First-principles data

Compound  Symmetry  Case  Theory  Remark  Result
Cd$_{3}$Ge$_{2}$Si$_{2}$Sr$_{2}$Zn  C2  -  PBEsol  -  E$_{f}$ -0.30 eV atom⁻¹
Cr$_{2}$In$_{3}$NiO$_{6}$  C2/m  -  vdW-DF-cx  not the ground state  average DOS within approximately ±0.4 eV of the Fermi level 0.456 states/eV per atom; spin polarization P close to the Fermi level 85.44 %; highest spin moment of any atom 2.563 Bohr magnetons
Ca2Sn3Al  Cm  -  r2SCAN+SOC  -  V/N 26.8 A^3/atom
Al$_{2}$CaRu  P4/mmm  fixed CaRuGa$_{2}$ cell  SCAN  -  theoretical band gap E$_{g}$ 0.00 eV